First-principles data

Calculations on one Kr atom in amorphous Zr2Al2O7 (at one cell's lowest site, centred 2.4 Å from the nearest atom of the undisturbed glass, closest contact Kr to O 2.73 Å) with rev-vdW-DF2 on r²SCAN+rVV10 geometries (remark: not checked against measurements; a learned potential made the glass; bonds of the glass change) yield a solution energy (from the free gas, negative if bound) of 1.85 eV.

With RPBE on r²SCAN geometries, we obtain for Ni on Al's site in RhAl in Pm-3m (remark: not checked against measurements) a solution energy (against bulk Ni and bulk Al) of 1.58 eV.

Calculations on K on Zr's site in ZrB2 in P6/mmm (rich limits set by the pure elements or spontaneous vacancies, ignoring other compounds) with DFT (r2SCAN) (remark: not checked against measurements; may not be converged with the cell's size) yield a solution energy (Zr-rich, K from bulk K) of 7.23 eV and a solution energy (B-rich, K from bulk K) of 4.03 eV.

With DFT (r2SCAN), we obtain for Be at the Si position in IrSi in Pnma (chemical potentials bounded by the elemental phases or spontaneous vacancy formation, competing compounds not considered) (remark: not checked against measurements) a solution energy (Ir-rich, Be from bulk Be) of -0.24 eV and a solution energy (Si-rich, Be from bulk Be) of 1.22 eV.

With RPBE on r²SCAN geometries, we obtain for Ir at the Mo position in Mo2C in Pbcn (remark: not checked against measurements) a solution energy (against bulk Ir and bulk Mo) of 1.19 eV.

Calculations on interstitial Pt in Ta5N6 in P63/mcm with RPBE on r²SCAN geometries (remark: not checked against measurements) yield a solution energy (against bulk Pt) of 5.30 eV.

Calculations on an interstitial Be atom in TaTiN2 in I41/amd (chemically ordered alloy) with PBEsol on r²SCAN geometries (remark: not checked against measurements) yield a solution energy (against bulk Be) of 3.97 eV.

Calculations on an extra Ti atom in amorphous Si2N2O (charge +2, Fermi level at mid-gap, mean over cells' lowest sites) with DFT (r2SCAN) (remark: not checked against measurements; a learned potential made the glass; the guest binds to a flaw of the glass in some cells) yield a solution energy (against bulk Ti) of 0.30 eV and a solution energy (against a free Ti atom) of -4.35 eV.

Calculations on the bound S–vacancy pair, with the vacancy on the Al site, in AlNi3 in Pm-3m (S coordinated by 12 Ni, vacancy formation energy included, S from H2S releasing H2, removed Al referenced to elemental Al) with r²SCAN+rVV10 on rescaled r²SCAN geometries (remark: not checked against measurements; run without spin, though r2SCAN would give the crystal moments) yield a solution energy (without zero-point energy) of 2.13 eV and a solution energy (with zero-point energy from r2SCAN) of 2.03 eV.

With optB86b-vdW on r²SCAN geometries, we obtain for Sn at the Mo position in MoC in P-6m2 (chemical potentials bounded by the elemental phases or spontaneous vacancy formation, competing compounds not considered) (remark: not checked against measurements) a solution energy (Mo-rich, Sn from bulk Sn) of 5.35 eV and a solution energy (C-rich, Sn from bulk Sn) of 4.90 eV.

With DFT (r2SCAN), we obtain for Rh at the N position in HfN in Fm-3m (chemical potentials bounded by the elemental phases or spontaneous vacancy formation, competing compounds not considered) (remark: not checked against measurements) a solution energy (Hf-rich, Rh from bulk Rh) of 2.81 eV and a solution energy (N-rich, Rh from bulk Rh) of 3.69 eV.

Calculations on Bi at the Al position in AlTi2N in P63/mmc with PBEsol on r²SCAN geometries (remark: not checked against measurements) yield a solution energy (against bulk Bi and bulk Al) of 0.75 eV.

Calculations on the bound F–vacancy pair, with the vacancy on the B site, in NbB2 in P6/mmm (F adjacent to 1 B, including the cost of creating the vacancy, HF as F source with H2 as by-product, elemental reservoir for the removed B) with PBEsol on rescaled r²SCAN geometries (remark: not checked against measurements; the real crystal is probably full of vacancies, unlike this ideal one) yield a solution energy (without zero-point energy) of 4.45 eV and a solution energy (with zero-point energy from r2SCAN) of 4.41 eV.

With optB86b-vdW on r²SCAN geometries, we obtain for Nb at the Mo position in MoN in Pnma (remark: not checked against measurements; the perfect host can distort, which makes this less sure) a solution energy (against bulk Nb and bulk Mo) of -1.17 eV.

With optB86b-vdW on r²SCAN geometries, we obtain for Ta at the Al position in AlTiN2 in I41/amd (chemically ordered alloy) (remark: not checked against measurements) a solution energy (against bulk Ta and bulk Al) of -0.19 eV.

Calculations on an Co atom inserted into amorphous Y2Si2O7 (total cell charge 0, mean over cells of the lowest-energy site) with r²SCAN+rVV10 on r²SCAN geometries (remark: not checked against measurements; a learned potential made the glass; the glass settled further in some cells) yield a solution energy (against bulk Co) of 2.59 eV and a solution energy (against a free Co atom) of -2.30 eV.